Computed values

PbBaP (space group P-6m2) by MACE-MPA-0 (machine-learned potential) -> E_f -0.51 eV/atom